Calculated properties

adsorbed SiHF3 on Si-terminated tetragonal MoSi2(112)
functional: rev-vdW-DF2
length of the F–Si bond in the adsorbed state: 1.59 Å
length of the Si–H bond in the adsorbed state: 1.47 Å